Calculated properties

According to HSE06, a neutral O vacancy (site 1 of 10) in TaNbV2O10 (P1) (28-atom cell, from the pure elements) has a defect formation enthalpy ΔH<sub>f</sub> of 0.71 eV. According to LAK, a neutral Si-on-Se antisite (4-fold site) in ZrTiSi2Se2 (P4mm) (24-atom cell, from the pure elements) (remark: doubtful: it includes the strain energy of another functional's geometry) has a defect formation enthalpy ΔH<sub>f</sub> of 2.14 eV. At the HSE06 level, neutral Na<sub>Sn</sub> (3-fold site) in Sn<sub>2</sub>NaKCl<sub>6</sub> (R3) (vs. pure elements, 30 atoms/cell) (remark: doubtful: it includes the strain energy of another functional's geometry) shows a defect formation enthalpy ΔH<sub>f</sub> of -1.23 eV. At the LDA level, neutral V<sub>In</sub> (site 1 of 5) in Sn<sub>3</sub>GaIn<sub>12</sub> (P4/mmm) (vs. pure elements, 32 atoms/cell) (remark: doubtful: it includes the strain energy of another functional's geometry) shows a defect formation enthalpy ΔH<sub>f</sub> of 0.48 eV. At the MACE-MPA-0 (machine-learned potential) level, a neutral O vacancy (next to 1 Zn) in Na2CaZn2O4 (C2/m) (27-atom cell, from the pure elements) shows a defect formation enthalpy ΔH<sub>f</sub> of 4.49 eV. At the r²SCAN level, neutral V<sub>Ge</sub> (site 1 of 6) in ordered Sn<sub>0.5</sub>Ge<sub>0.5</sub> (P3m1) (36-atom host supercell, Ge-rich regime) (remark: doubtful: it includes the strain energy of another functional's geometry) shows a defect formation enthalpy ΔH<sub>f</sub> of 1.81 eV. According to HSE06, a neutral Sc-on-Al antisite in YSc2Al (P4/mmm) (32-atom cell, from the pure elements) (remark: doubtful: it includes the strain energy of another functional's geometry) has a defect formation enthalpy ΔH<sub>f</sub> of 1.59 eV. At the PET-OMAD-S (machine-learned potential) level, neutral Ru<sub>Zn</sub> in Sn<sub>4</sub>ZnRu (I4/mcm) (vs. pure elements, 24 atoms/cell) shows a defect formation enthalpy ΔH<sub>f</sub> of 0.13 eV. According to PBEsol, a neutral C vacancy (next to 6 Ti) in HfTi3C2 (P-3m1) (36-atom cell, from the pure elements) has a defect formation enthalpy ΔH<sub>f</sub> of 2.76 eV. According to mBEEF, a neutral Se interstitial in Ba2ZnSe3 (Pnma) (48-atom cell, from the pure elements) (remark: doubtful: it includes the strain energy of another functional's geometry) has a defect formation enthalpy ΔH<sub>f</sub> of 1.52 eV. At the r²SCAN level, a neutral N interstitial in HfTi5V2N4 (Pm) (36-atom cell, from the pure elements) shows a defect formation enthalpy ΔH<sub>f</sub> of -2.76 eV. According to AM05, neutral V<sub>Ru</sub> (4-fold site) in Ru<sub>6</sub>ZrP<sub>4</sub> (P-6m2) (vs. pure elements, 33 atoms/cell) (remark: doubtful: it includes the strain energy of another functional's geometry) has a defect formation enthalpy ΔH<sub>f</sub> of 1.82 eV. According to optPBE-vdW, neutral V<sub>Ga</sub> (7-fold site) in Ga<sub>4</sub>CoBa (Pmma) (vs. pure elements, 24 atoms/cell) (remark: doubtful: it includes the strain energy of another functional's geometry) has a defect formation enthalpy ΔH<sub>f</sub> of 1.20 eV. At the vdW-DF-cx level, a neutral Ga-on-In antisite (site 4 of 5) in In5GaSe6 (P3m1) (36-atom cell, from the pure elements) (remark: doubtful: it includes the strain energy of another functional's geometry) shows a defect formation enthalpy ΔH<sub>f</sub> of -0.13 eV. According to HSE06, neutral Ge<sub>i</sub> in ordered Sn<sub>0.375</sub>Ge<sub>0.25</sub>Si<sub>0.375</sub> (P3m1) (vs. pure elements, 32 atoms/cell) (remark: doubtful: it includes the strain energy of another functional's geometry) has a defect formation enthalpy ΔH<sub>f</sub> of 3.19 eV. At the MACE-MPA-0 (machine-learned potential) level, a neutral Ti vacancy (site 2 of 2) in Ti6GaSi (P-6m2) (24-atom cell, from the pure elements) shows a defect formation enthalpy ΔH<sub>f</sub> of 1.60 eV. According to PBEsol, neutral V<sub>Pt</sub> (site 2 of 4) in GaPt<sub>7</sub>Ca<sub>2</sub>Si<sub>3</sub> (I-4m2) (vs. pure elements, 26 atoms/cell) has a defect formation enthalpy ΔH<sub>f</sub> of 2.40 eV. According to r²SCAN+D3(BJ)-ATM, neutral V<sub>La</sub> in RuLaNAs (P4/nmm) (vs. pure elements, 32 atoms/cell) has a defect formation enthalpy ΔH<sub>f</sub> of 4.72 eV. At the r²SCAN level, a neutral Sr vacancy in Sr2Pd4Ge3Si (P-4m2) (30-atom cell, from the pure elements) shows a defect formation enthalpy ΔH<sub>f</sub> of 3.79 eV. According to SevenNet-0 (machine-learned potential), neutral Mg<sub>i</sub> in Mg<sub>2</sub>CaAsSb (P3m1) (vs. pure elements, 45 atoms/cell) has a defect formation enthalpy ΔH<sub>f</sub> of 0.69 eV. At the r²SCAN level, neutral V<sub>N</sub> (site 1 of 3) in NbLaSr<sub>2</sub>N<sub>4</sub> (Pmn2<sub>1</sub>) (vs. pure elements, 32 atoms/cell) shows a defect formation enthalpy ΔH<sub>f</sub> of 3.57 eV. According to rev-vdW-DF2, neutral V<sub>As</sub> (next to 2 As and 1 Pd) in Pd<sub>2</sub>Ca<sub>3</sub>As<sub>4</sub> (C2/m) (vs. pure elements, 36 atoms/cell) (remark: doubtful: it includes the strain energy of another functional's geometry) has a defect formation enthalpy ΔH<sub>f</sub> of 0.84 eV. At the PBEsol level, a neutral S vacancy (next to 3 Hg and 1 Mg) in MgHg3Zn2S6 (Cm) (36-atom cell, from the pure elements) shows a defect formation enthalpy ΔH<sub>f</sub> of 1.55 eV. At the HSE06 level, neutral V<sub>Sb</sub> (site 2 of 3) in BiSn<sub>2</sub>Sb<sub>3</sub>Te<sub>8</sub> (Cm) (vs. pure elements, 42 atoms/cell) (remark: doubtful: it includes the strain energy of another functional's geometry) shows a defect formation enthalpy ΔH<sub>f</sub> of 1.38 eV. At the r²SCAN level, neutral V<sub>S</sub> (next to 3 In and 1 Sn) in In<sub>4</sub>SnMnS<sub>8</sub> (R3m) (vs. pure elements, 28 atoms/cell) (remark: not the ground state; doubtful) shows a defect formation enthalpy ΔH<sub>f</sub> of 2.00 eV. According to PET-OMAD-S (machine-learned potential), a neutral Nb-on-P antisite (site 2 of 5) in Ta3Nb3AsP5 (P1) (48-atom cell, from the pure elements) has a defect formation enthalpy ΔH<sub>f</sub> of 4.51 eV. At the PET-OMAD-S (machine-learned potential) level, neutral V<sub>Se</sub> (site 5 of 6) in TlYP<sub>2</sub>Se<sub>6</sub> (P2<sub>1</sub>) (vs. pure elements, 40 atoms/cell) shows a defect formation enthalpy ΔH<sub>f</sub> of 1.22 eV. At the BEEF-vdW level, neutral Ti<sub>Au</sub> in AuTi<sub>3</sub>N<sub>2</sub> (P6<sub>3</sub>/mmc) (vs. pure elements, 48 atoms/cell) (remark: doubtful: it includes the strain energy of another functional's geometry) shows a defect formation enthalpy ΔH<sub>f</sub> of 0.16 eV. According to PET-OMAD-S (machine-learned potential), neutral H<sub>i</sub> in PdYAs<sub>2</sub> (C2/m) (vs. pure elements, 32 atoms/cell) has a defect formation enthalpy ΔH<sub>f</sub> of 0.41 eV. According to TM, neutral V<sub>Nb</sub> in Rh<sub>6</sub>NbZr (P6<sub>3</sub>/mmc) (vs. pure elements, 48 atoms/cell) (remark: doubtful: it includes the strain energy of another functional's geometry) has a defect formation enthalpy ΔH<sub>f</sub> of 5.65 eV. At the PBEsol level, a neutral Zn interstitial in La2PtZn3Ga4 (P-4m2) (30-atom cell, from the pure elements) shows a defect formation enthalpy ΔH<sub>f</sub> of 1.63 eV. At the rVV10 level, a neutral Se vacancy (site 5 of 6) in TaMo3Se6Te2 (P1) (24-atom cell, from the pure elements) shows a defect formation enthalpy ΔH<sub>f</sub> of 2.54 eV.